DFT results

crystal & system & functional & remark & ⁷¹Ga C_Q [MHz] & EFG tensor asymmetry \\
\hline
amorphous InGaZnO4 of low density (4.75 g/cm³) & Ga atom (neighbours O at 1.82, 1.84 and 1.88 Å; H at 1.73 Å; nearest metal Zn at 2.96 Å; 1.7 Å from the defect) at an O vacancy holding one H (charge +1; as H on metal; the missing O was bonded to 2 Ga and 1 Zn; nearest metals Ga at 1.7 Å, Ga at 1.9 Å, Zn at 2.3 Å, Ga at 3.6 Å and In at 3.8 Å) & r2SCAN & such values missed their lab check; a learned potential made the glass & 21.4 & 0.37 \\